Calculated properties

Ge1 Sc2 Te4 (I-4m2), (100) surface plane, thickness t = 5.8 Å
functional: HSEsol
E_vac − E_CBM: 3.94 eV

SrZrO3 (strontium zirconium oxide) (C2/c), (001) surface plane, thickness t = 11.1 Å
functional: MS-B86bl
E_vac − E_CBM: 1.50 eV